Task: estimate the r²SCAN+rVV10 result for Mg4RbSb3 (space group P4/mmm).
Answer: mean phonon frequency (Rb) 52 cm-1, mean phonon frequency (Mg) 211 cm-1 and mean phonon frequency (Sb) 100 cm-1

Task: estimate the r²SCAN + spin-orbit coupling result for conduction electrons in double perovskite InO6Sr2Ta.
Answer: highest power factor over relaxation time (300 K) 7.6 ×10¹⁰ W/(m K² s), highest power factor over relaxation time (600 K) 16 ×10¹⁰ W/(m K² s) and highest power factor over relaxation time (900 K) 18 ×10¹⁰ W/(m K² s)

Q: What does r²SCAN+U give for 6H-BaCrO3 (remark: has imaginary modes)?
A: The most imaginary phonon frequency is -342 cm-1.

Task: estimate the r2SCAN result for IrSi3Th (space group I4mm).
Answer: resistivity at 300 K 41.0 μΩ cm

Q: What does r²SCAN+rVV10 give for Ba4In2Te2S5 (space group P4/mbm)?
A: The rms displacement along one axis at 298 K (Ba) is 0.107 Å, the rms displacement along one axis at 298 K (In) is 0.105 Å, the rms displacement along one axis at 298 K (Te) is 0.112 Å and the rms displacement along one axis at 298 K (S) is 0.111 Å.

Q: What does HSE06 + spin-orbit coupling give for conduction electrons in CuSbSr (space group P63/mmc)?
A: The Seebeck coefficient at 600 K (doping 1e+18 per cm³) is 72 μV/K, the Seebeck coefficient at 600 K (doping 1e+19 per cm³) is -185 μV/K, the Seebeck coefficient at 600 K (doping 1e+20 per cm³) is -328 μV/K and the Seebeck coefficient at 600 K (doping 1e+21 per cm³) is -155 μV/K.

Task: estimate the HSE06 result for alpha-AlBaCaF7.
Answer: electronic permittivity 2.14, refractive index 1.46, birefringence 0.014, reflectance below the gap 0.035 and electronic polarisability 8.88 Å³ per formula unit

Q: What does r²SCAN + spin-orbit coupling give for FeSi2 (iron disilicide) (space group Cmce) (remark: The undoped crystal's own electrons and holes change the coefficient by 10 μV/K or more up to 10¹⁹ per cm³ at 900 K, and the second set's often at heavier doping and lower temperature too. Those values hang on the gap, and on giving electrons and holes the same relaxation time. HSE06 gives these bands a gap of 1.60 eV)?
A: The undoped conductivity over relaxation time (a, 600 K) is 0.0011 ×10¹⁸ per Ω m s, the undoped conductivity over relaxation time (a, 900 K) is 0.034 ×10¹⁸ per Ω m s, the undoped conductivity over relaxation time (b, 600 K) is 0.0014 ×10¹⁸ per Ω m s, the undoped conductivity over relaxation time (b, 900 K) is 0.050 ×10¹⁸ per Ω m s, the undoped conductivity over relaxation time (c, 600 K) is 0.00095 ×10¹⁸ per Ω m s and the undoped conductivity over relaxation time (c, 900 K) is 0.032 ×10¹⁸ per Ω m s.

Q: What does r2SCAN give for CdN3O6Tl (space group R3)?
A: The electron Frohlich coupling is 9.03, the hole Frohlich coupling is 8.95 and the mean longitudinal polar phonon is 21 meV.

Task: estimate the HSE06 + spin-orbit coupling result for ordered CdTe0.5S0.5 (space group P-4m2).
Answer: undoped Seebeck coefficient (a, 600 K) -519 μV/K, undoped Seebeck coefficient (a, 900 K) -361 μV/K, undoped Seebeck coefficient (c, 600 K) -812 μV/K and undoped Seebeck coefficient (c, 900 K) -563 μV/K

Q: What does r2SCAN give for pyrochlore thulium stannate (remark: without LO-TO splitting)?
A: The highest zone-center phonon frequency is 764 cm⁻¹.

Task: estimate the r2SCAN result for AgGaGeO4 (space group I-4).
Answer: static dielectric constant 7.3